Simulation summary

Formula & Symmetry & Method & Volume [Å³/atom] \\
\hline
LaH$_2$I & R$\bar{3}$m & r2SCAN+D3(BJ) & 21 \\